Simulation summary

formula & symmetry & method & valence spin splitting [meV] & valence spin splitting coefficient α [eV Å] & conduction spin splitting [meV] & conduction spin splitting coefficient α [eV Å] \\
\hline
Fr$_2$P$_2$S$_6$ & Immm & r2SCAN + SOC & 0.00 & 0.00 & 0.00 & 0.00 \\